formula	case	method	lowest of the three vibrational frequencies of O (host atoms fixed) [cm⁻¹]	vibrational wavenumber of O in the frozen host (intermediate mode of three) [cm⁻¹]	largest of the three oxygen vibration frequencies in the rigid-lattice approximation [cm⁻¹]
interstitial O in the subsurface of Si-terminated ZrSi<sub>2</sub>(021)	axes c < a < b, the most weakly bound atom of an adsorbed layer of 4.9 O atoms/nm² (3 per cell), with the others left on the surface, most stable site up to 2.58 Å deep	rev-vdW-DF2	230	432	667